Computed values

The point defect Cu_Zn in B4 zinc monoxide (+1 charge state with 2 unpaired e⁻) was studied in DFT-PBEsol (remark: its small supercell probably lowers the symmetry; from a small supercell, whose images affect the defect strongly; sensitive to a small gap between the defect's levels), where its Cu–O bond-stretching force constant (2 nearest O neighbours) equals 5.4 eV/Å², its k_stretch(Cu–O) for the 3rd nearest O equals 4.8 eV/Å² and its bond-stretching force constant k between Cu and its 4th closest O atom equals 4.5 eV/Å².